According to r²SCAN, the (101) surface of MoFe2Pt3 (P4/mmm) (10.5 Å film) has a magnetic moment of 1.23 μB/atom.
At the GGA-PBEsol level, the (110) surface of MnNi2Ga3 (P4/mmm) (3.9 Å film) (remark: doubtful) shows a magnetic moment of 0.59 μB/atom.
According to HSE, the Fe₅Pt₃PdNi (1 1 0) surface (P4mm, no. 99) (7.5 Å film) has a magnetic moment of 1.89 μB/atom.
According to r²SCAN, Co₇Ga₃ (C2/m, no. 12) has a magnetic moment of 1.08 μB/atom.
At the GGA-PBEsol level, the V₈Ni (1 0 0) surface (I4/mmm, no. 139) (13.0 Å film) shows a magnetic moment of 0.24 μB/atom.
At the GGA-PBEsol level, the (100) surface of Ni3Fe (P4/nmm) (6.1 Å film) shows a magnetic moment of 1.21 μB/atom.
According to HSE, the (101) surface of Sc5CoAg4 (P4/mmm) (9.6 Å film) has a magnetic moment of 0.01 μB/atom.
At the DFT-LDA level, a free-standing 2D crystal of Ca₂MnI₆ (P3̄1m, no. 162) (1 layer) shows a magnetic moment of 0.56 μB/atom.
According to GGA-PBEsol, orthorhombic YFeO3 (Pnma) has a magnetic moment of 0.56 μB/atom.
According to HISS, Rh₂Pd₁₃ (P1̄, no. 2) has a magnetic moment of 0.59 μB/atom.
At the r²SCAN level, MnFe₂CoNi₆ (P2₁/m, no. 11) shows a magnetic moment of 1.55 μB/atom.
According to GGA-PBEsol, the (100) surface of Gd2Pd2In (P4/mbm) (3.8 Å film) has a magnetic moment of 2.80 μB/atom.